DFT results

RuZnSn in I4/mmm
functional: DFT (r2SCAN)
Drude plasma energy ħΩ_p: 3.44 eV
root-mean-square Fermi velocity: 3.70 ×10⁵ m/s
resistivity–mean free path product (ρλ): 16.9 ×10⁻¹⁶ Ω m²
plasma frequency along the direction where it is lowest: 2.39 eV
ωp,max: 3.86 eV
electrical resistivity times electron mean free path (ρ·λ) for transport along the best axis: 12.9 ×10⁻¹⁶ Ω m²